r2SCAN+SOC run on tetragonal Sc₂Pt₄AlSi₃ (P4̄m2), germanium substituting for silicon (Ge(Si)) (8-fold site), site fraction 1/12 finished: substitution energy = 0.52 eV
PBEsol run on YNi2Zn4 (P42/mnm), (001) surface, 4.0 Å film finished: work function φ = 4.24 eV
r2SCAN run on tetragonal ordered Sn₀.₅Ge₃.₅C (I4̄m2), neutral antisite carbon on the germanium sublattice (C(Ge)) (site 4 of 4), relative to the pure elements, supercell of 50 atoms finished: E_f = 0.10 eV
HSE03 run on tetragonal LiCu₄Zn₄ (I4/mmm) finished: average DOS within approximately ±0.4 eV of the Fermi level = 0.235 states/eV per atom
LDA run on SrCaMgP₂, (110)-oriented film, about 8 Å thick, orientation given in the ordered crystal's axes, with barium in place of the outermost calcium finished: valence band maximum below the vacuum level = 2.66 eV
HSEsol run on AgAlS2 (R-3m), (11-20) surface, 12.3 Å film finished: electron affinity χ = 3.89 eV
r2SCAN run on Cu2ZnGeS2Te2 (Fmm2), neutral Zn-on-Te antisite, 32-atom cell, from the pure elements finished: E_f = 1.49 eV
PBEsol run on hexagonal Ti₄InBiN₂ (P6̄m2), oxygen substituting for nitrogen (O(N)), site fraction 1/8 finished: average DOS within approximately ±0.4 eV of the Fermi level = 0.628 states/eV per atom
HISS run on hexagonal K₂NaBi (P6₃/mmc), (101̄0) face, 4.9 Å slab finished: theoretical band gap = 0.53 eV
PBEsol run on monoclinic Mo₆C₅ (C2/m) finished: formation energy per atom = -0.04 eV/atom
PBEsol run on orthorhombic AlVO₄ (Pnc2), neutral oxygen monovacancy (v(O)) (next to 1 Al and 1 V), simulation box of 24 atoms finished: net spin magnetic moment per cell = 2 Bohr magnetons, highest spin magnetic moment among all atomic sites = 0.659 Bohr magnetons
HISS run on stannite-type CuZn₂InS₄, (100) face, 8.1 Å slab (remark: doubtful: it includes the strain energy of another functional's geometry) finished: surface energy σ = 1.12 J m⁻²
HSE06+D3(BJ) run on monoclinic BiAs₃S₆ (P2₁/m), antimony substituting for sulfur (Sb(S)) (site 1 of 6), site fraction 1/24 finished: theoretical largest eigenvalue gap in the neighborhood of the Fermi level = 0.870 eV, theoretical highest occupied to lowest unoccupied eigenvalue gap = 0.000 eV
r2SCAN+SOC run on monoclinic GeGa₄Se₇ (Pc), neutral selenium monovacancy (V(Se)) (site 6 of 7), simulation box of 48 atoms finished: theoretical largest eigenvalue gap in the neighborhood of the Fermi level = 1.379 eV, theoretical highest occupied to lowest unoccupied eigenvalue gap = 1.379 eV
r2SCAN run on Ti5TaCo6, (010) film, about 12 Å thick ({110} on the underlying cubic axes) (remark: doubtful) finished: average DOS within approximately ±0.2 eV of the Fermi level = 0.672 states/eV per atom, spin polarisation of the electronic states near the Fermi level = 47.18 %, highest spin magnetic moment among all atomic sites = 1.322 Bohr magnetons
PBEsol run on V₂MnPd₈, (100)-oriented film, about 13 Å thick, orientation given in the ordered crystal's axes, with nickel in place of the outermost palladium (remark: doubtful) finished: mean nearest-neighbour distance = 2.549 Å, distance between the outermost atomic planes = 11.86 Å, first-neighbor distance from a substitutional site to the film's host atoms = 2.489 Å
MS-B86bl run on hexagonal ordered Ba₀.₅Ca₀.₅Rh₃Ge₂ (P6/mmm) finished: average volume per atom = 17.6 Å^3/atom
r2SCAN+rVV10 run on tetragonal CoPt₂ (I4₁/amd), (001) face, 22.9 Å slab finished: theoretical band gap = 0.00 eV
HSE06 run on SrGa2Al (Pnma), (001) surface, 5.7 Å film finished: average DOS within approximately ±0.2 eV of the Fermi level = 0.336 states/eV per atom
PBEsol run on triclinic YCu₃P₂ (P1̄) finished: lattice parameter a = 3.810 Å, cell parameter along the b axis = 7.080 Å, unit-cell edge length c = 7.423 Å
r2SCAN run on trigonal Au₃Ag₇Ga (P3), cadmium substituting for silver (Cd(Ag)) (next to 7 Ag, 2 Au and 2 Ga), site fraction 1/21 finished: substitution energy = -0.12 eV
r2SCAN+SOC run on monoclinic ZrPt₆Zn₅ (C2/m), neutral zinc monovacancy (V(Zn)) (site 2 of 3), simulation box of 36 atoms finished: average DOS within approximately ±0.4 eV of the Fermi level = 0.256 states/eV per atom
HSE06 run on Rb4Al2InGa3 (Cm) finished: theoretical band gap = 0.50 eV
HSEsol run on monoclinic ordered In₂Se₀.₅S₀.₅ (Pm) finished: average DOS within approximately ±0.4 eV of the Fermi level = 0.203 states/eV per atom, energy relative to the composition-weighted average of In₂Se and In₂S in their Cmcm forms = 5.654 meV atom⁻¹